Ca2 Ir4 Si3 Ta1 in No. 115; PBEsol; mean density of states in a window of roughly ±0.4 eV centred on EF 0.509 states/eV per atom